With DFT (r2SCAN), we obtain for V<sub>18</sub>Si<sub>18</sub>As<sub>17</sub>Te (Cmm2) a mass density of 6.04 g/cm^3, a formation energy with respect to competing phases of 31 meV per atom, a crystal binding energy relative to isolated atoms of 4.49 eV/atom and a DOS(E<sub>F</sub>) of 0.18 per eV per atom.
Calculations on Cd<sub>2</sub>TeSe (P-4m2) with HSE06+D3 yield a cell volume per atom of 30 Å³/atom.